DFT results

1. TlAsS2 (space group P-1), isolated sheet, number of layers: 1: DFT (LDA) hole mass (harmonic mean over directions) 3.719 m_e
2. Sc2InAlN4 (space group P4/mmm): DFT (LDA) hole mass (harmonic mean over directions) 0.285 m_e
3. Cs2PdH4 (space group P42/mnm): DFT-PBEsol (remark: doubtful) hole mass (harmonic mean over directions) 7.595 m_e
4. Zn4Sn3SiP8 (space group C2): DFT-HSE06 hole mass (harmonic mean over directions) 0.237 m_e, energy of mixing from ZnSnP2 and ZnSiP2 in the I-42d structure 13.7 meV/atom
5. Ag2SiAs2 (space group I-42d): r²SCAN+D3(BJ)-ATM hole mass (harmonic mean over directions) 0.099 m_e
6. potassium tantalum oxide (space group Amm2): HSEsol (remark: doubtful) hole mass (harmonic mean over directions) 1.378 m_e
7. Al2SiSe (space group I-42d): MS-PBEl hole mass (harmonic mean over directions) 0.593 m_e
8. Ti3Br5Cl (space group Cm): DFT (LDA) hole mass (harmonic mean over directions) 0.887 m_e